Q: What does r2SCAN+D3(BJ)-ATM give for KAsF4 [C2] (+1.5% biaxial strain in the (001) plane, other dimensions held) (remark: without LO-TO splitting)?
A: The highest Γ-point phonon frequency is 619 cm⁻¹.

Task: estimate the LDA (VWN) result for MoTa₃W₂ [No. 123].
Answer: density of states within about 0.2 eV of the Fermi energy 0.715 states/eV per atom